DFT results

crystal; symmetry; case; theory; remark; result; experiment
SnSi3CGe3; Cm, monoclinic; -; HSE06 hybrid DFT; -; "calculated largest Eg near the Fermi energy 0.668 eV; calculated E_gap (HOMO-LUMO) 0.668 eV"; -
LaYTa2O8; P2, monoclinic; -; HSE06@PBE; -; "calculated largest Eg near the Fermi energy 5.857 eV; calculated E_gap (HOMO-LUMO) 5.857 eV"; -
Zn2SiO4 phase II; -; neutral vacant silicon site (VSi), 28-atom cell; DFT (PBEsol); -; "calculated largest Eg near the Fermi energy 1.983 eV; calculated E_gap (HOMO-LUMO) 0.131 eV"; undoped Zn2SiO4 (willemite, R-3): band gap 5.4 eV
beta-Si3N4; P63/m; -; HSE03; -; "calculated largest Eg near the Fermi energy 5.516 eV; calculated E_gap (HOMO-LUMO) 5.516 eV"; Si3N4 (amorphous): band gap 5.0 eV (298 K)
Cu10Hg2Sb4S13; I-42m; -; DFT (PBEsol); -; "calculated largest Eg near the Fermi energy 0.342 eV; calculated E_gap (HOMO-LUMO) 0.070 eV"; -
Ga3PAs2; Imm2, orthorhombic; selenium atom occupying a phosphorus lattice site (SeP), 1 in 5; r2SCAN meta-GGA; -; "calculated largest Eg near the Fermi energy 1.246 eV; calculated E_gap (HOMO-LUMO) 0.000 eV"; -
ScInAlN3; P3m1, trigonal; neutral vacant aluminum site (VAl), 24-atom cell; DFT-LDA; doubtful: the moment doesn't fit the electron count, so bands are partly filled on this k-mesh; "calculated largest Eg near the Fermi energy 1.558 eV; calculated E_gap (HOMO-LUMO) 0.000 eV"; -
Mg3CdZn2O6; P3m1, trigonal; nickel atom occupying a zinc lattice site (NiZn) (site 1 of 2), 1 in 6; LAK; doubtful: the moment doesn't fit the electron count, so bands are partly filled on this k-mesh; "calculated largest Eg near the Fermi energy 1.346 eV; calculated E_gap (HOMO-LUMO) 0.000 eV"; -
β-V2O5; P21/m, monoclinic; -; LDA+U; -; "calculated largest Eg near the Fermi energy 1.810 eV; calculated E_gap (HOMO-LUMO) 1.810 eV"; V2O5 (Pmmn): band gap 2.23 eV
rutile MgF2; -; zinc atom occupying a magnesium lattice site (ZnMg), 1 in 8; HSE06@PBE; -; "calculated largest Eg near the Fermi energy 8.544 eV; calculated E_gap (HOMO-LUMO) 8.544 eV"; undoped MgF2 (P42/mnm): optical gap 11.8 eV (single crystal, approximate one-photon absorption edge)
PbSrHfTiO6; Pmm2, orthorhombic; zirconium atom occupying a hafnium lattice site (ZrHf), 1 in 4; r2SCANh; -; "calculated largest Eg near the Fermi energy 3.563 eV; calculated E_gap (HOMO-LUMO) 3.563 eV"; -
PbSi5C6; P3m1, trigonal; -; GFN1-xTB (tight binding); -; "calculated largest Eg near the Fermi energy 1.629 eV; calculated E_gap (HOMO-LUMO) 1.629 eV"; -
low quartz (SiO2); -; boron atom occupying a silicon lattice site (BSi), 16.7% B; B3LYP; -; "calculated largest Eg near the Fermi energy 6.216 eV; calculated E_gap (HOMO-LUMO) 0.000 eV; M_tot per cell 1 μ_B; highest spin moment of any atom 0.237 μ_B"; undoped SiO2 (quartz, P3121): band gap 9.0 eV (approximate)
Zn5S4Se; R3m, rhombohedral; chlorine atom occupying a sulfur lattice site (ClS) (site 2 of 4), 25% Cl; DFT (PBEsol); -; "calculated largest Eg near the Fermi energy 0.269 eV; calculated E_gap (HOMO-LUMO) 0.000 eV"; -
GeSi5C6; P3m1; neutral Cu interstitial, 48-atom cell; B3LYP; -; "calculated largest Eg near the Fermi energy 2.772 eV; calculated E_gap (HOMO-LUMO) 0.000 eV"; -
Ga2S2Te; I41md; neutral S vacancy, 30-atom cell; HSE06@PBE; -; "calculated largest Eg near the Fermi energy 2.194 eV; calculated E_gap (HOMO-LUMO) 2.194 eV"; -